Zr6RhAl2 (P-62m) was studied in r2SCAN, where its density of states within about 0.4 eV of the Fermi level equals 0.965 states/eV per atom.
Bi incorporated on the Sb sublattice (Bi_Sb) (next to 4 Ga) in Ga5AlAs4Sb2 (P3m1) (1 in 8) was studied in r2SCAN, where its substitution energy equals 0.64 eV.
Within PBEsol, Ti4Co3Pd (C2/m) is found to have a magnetic moment of 0.17 μB per atom.
Within r2SCAN, S substituting for F in LiBiF4 (I41/a) (1 in 16) is found to have a net spin moment of the cell of 1 μB and a largest spin moment on one atom of 0.694 μB.
Within HSE06, the V2AuS4 (100) surface (Imm2) (7.8 Å film) (remark: doubtful: it includes the strain energy of another functional's geometry) is found to have a surface energy of 0.92 J/m².
Zr incorporated on the Hf sublattice (Zr_Hf) in Hf2Nb2TiC5 (R-3m) (25% Zr) was studied in LDA, where its density of states within about 0.4 eV of the Fermi level equals 0.266 states/eV per atom.
Within r2SCAN, Y3RuAl3Sn2 (P31m) is found to have a density of states within about 0.4 eV of the Fermi level of 0.314 states/eV per atom.
Within HSE06, the (100) surface of AgCuIn2S4 (I-42m) (8.5 Å film) is found to have an electron affinity of 5.14 eV.
MgCdCu3Ga (P63mc) was studied in r2SCAN, where its formation energy equals -0.17 eV per atom.
Within optB88-vdW, a two-dimensional (2D) nanosheet of RhPoBr (C2/m) (2 layers) is found to have a cleavage energy of 0.40 J/m².
In2BiSb (P-4m2) was studied in B1WC, where its calculated band gap equals 0.00 eV.
Within PBEsol, a neutral vacant Ir site (Va_Ir) in NbIrCo4 (F-43m) (24-atom cell) is found to have a density of states within about 0.4 eV of the Fermi level of 1.365 states/eV per atom, a spin polarisation near the Fermi level of -45.22 %, a net spin moment of the cell of 20.36 μB and a largest spin moment on one atom of 1.340 μB.
A neutral Te vacancy (site 2 of 3) in BeHg6Te7 (R3) (28-atom cell) was studied in PBEsol, where its largest shift of a host atom equals 0.992 Å.
the TaNb2Mo3 (010) surface (Amm2) (9.6 Å film) was studied in MS-B86bl, where its density of states within about 0.2 eV of the Fermi level equals 1.020 states/eV per atom.
Within rev-vdW-DF2, half-Heusler LiZnAs is found to have a calculated widest gap near the Fermi level of 0.602 eV and a calculated gap between filled and empty levels of 0.602 eV. Experimentally, LiZnAs (F-43m) has a band gap of 1.51 eV.
Within r²SCAN+SOC, Zn substituting for Bi in LiSn2BiSe4 (P2/m) (1 in 4) (remark: doubtful: it includes the strain energy of another functional's geometry) is found to have a substitution energy of -0.16 eV.
Within r2SCAN, a neutral Hf-on-Ti antisite in a sheet of Hf2TiSe6 (36-atom cell) is found to have an electron affinity of 5.21 eV.
A (111) thin film of SrTl3 (about 8 Å thick, with Ba for the outermost Sr) was studied in PBEsol, where its mean distance to the nearest neighbour equals 3.351 Å, its height between the outermost atoms equals 6.262 Å and its distance from a replaced site to the nearest atom of the rest of the film equals 3.472 Å.
Within PBEsol, a neutral native Zr interstitial (Zr_i) in ZrTaV2Ge2 (P4mm) (24-atom cell) is found to have a density of states within about 0.4 eV of the Fermi level of 0.613 states/eV per atom.
A neutral vacant Li site (Va_Li) in LiTcF6 (Fm-3m) (32-atom cell, from the pure elements) was studied in r²SCAN+rVV10, where its formation energy equals 4.66 eV.
Within HISS+SOC, the NaCa3Bi2H (010) surface (Immm) (9.4 Å film) is found to have an ionization energy of 2.87 eV.
Within vdW-DF-cx, Y substituting for Ba in Ba6Pt2Au (P-31m) (1 in 18) is found to have a density of states within about 0.4 eV of the Fermi level of 0.575 states/eV per atom.
Vanadium incorporated on the Al sublattice in elpasolite-type Rb2NaAlF6 (1 in 4) was studied in PBEsol (remark: doubtful: the run may have ended in a false, metastable or unconverged electronic or spin state), where its substitution energy equals 3.11 eV.
A neutral B interstitial in PdCu4 (C2/m) (30-atom cell, Pd-rich) was studied in PBEsol, where its formation energy equals 1.25 eV.
The (110) surface of Ta2Ru3IrAl2 (P4mm) (8.7 Å film) was studied in r2SCAN, where its work function equals 4.70 eV.
Within PBEsol, a neutral O interstitial (O_i) in V3Zn2N (P4132) (24-atom cell, from the pure elements) is found to have a formation energy of -0.32 eV.
Within PBEsol, ordered Mo0.5W1.5CrPdN (Fmmm) is found to have a density of states within about 0.4 eV of the Fermi level of 0.918 states/eV per atom and an energy of mixing from Mo2CrPdN and W2CrPdN in the P4/mmm structure of -3.451 meV/atom.
Within PBEsol, a neutral Si-on-Ni antisite (Si_Ni) in SrNi2Si2 (I4/mmm) (25-atom cell, from the pure elements) is found to have a formation energy of 0.51 eV.
Hf4IrAu (P4/mmm) was studied in optB88-vdW, where its density of states within about 0.4 eV of the Fermi level equals 0.585 states/eV per atom.
Within Stillinger-Weber (force field), the ordered Cd0.75Hg0.25S (110) surface (Pmn21) (10.8 Å film) is found to have a surface energy of 0.82 J/m².
the RuRh2Pt (110) surface (P4mm) (3.8 Å film) was studied in r2SCAN, where its mean distance to the nearest neighbour equals 2.528 Å, its distance between the film's outermost nuclei equals 1.917 Å and its shortest distance between two atoms equals 2.406 Å.
A neutral Nb-on-As antisite (Nb_As) in Nb5SiAs2 (C2/c) (32-atom cell) was studied in r²SCAN+D3(BJ)-ATM, where its density of states within about 0.4 eV of the Fermi level equals 0.527 states/eV per atom.